compound	space group	theory	result
Ti-Au-Sn compound TiAuSn	P6₃mc	r2SCAN meta-GGA	mean Bader effective charge QB of Ti 1.24 e; mean Bader effective charge QB of Au -1.32 e; mean Bader effective charge QB of Sn 0.09 e
manganese gold selenide (MnAuSe₂)	R3̄m	r2SCAN meta-GGA	mean Bader effective charge QB of Mn 1.19 e; mean Bader effective charge QB of Au 0.05 e; mean Bader effective charge QB of Se -0.62 e